Computed values

| crystal | symmetry | case | theory | remark | result |
|---|---|---|---|---|---|
| CrWB | Pnma, #62 | (001) face, 10.6 Å thin film | rMGGAC | - | calculated electronic band gap 0.00 eV |
| SrGeTeO6 | P312 | (11-20) surface, 10.2 Å film | HSE12s | - | CBM depth below vacuum 4.29 eV |
| Cu2MnSiS4 | Pmn21 | neutral Mn vacancy, 32-atom cell | MS-PBEl | - | total spin moment ms of the cell 13 μ_B; maximum local spin moment 4.323 μ_B |
| Mg9Si5 | P63/m | - | MACE-MPA-0 (machine-learned potential) | - | E_f -0.05 eV atom⁻¹ |
| Ba2CuO3 | Immm | Ge substituting for Cu, 1 in 5 | GGA-PBEsol | - | DOS within ~0.4 eV of EF 0.136 states/eV per atom |
| In2SSe2 | - | As substituting for Se (site 1 of 2) in a sheet, 1 in 8 | LDA | - | total spin moment ms of the cell 1 μ_B; maximum local spin moment 0.292 μ_B |
| CsClF6 | R-3m | (11-20) surface, 14.3 Å film | SG4 | doubtful: it includes the strain energy of another functional's geometry | surface energy γ 0.04 J/m² |
| Pt6Rh2Ru | C2/m, #12 | - | GGA-PBEsol | - | DOS within ~0.4 eV of EF 1.461 states/eV per atom |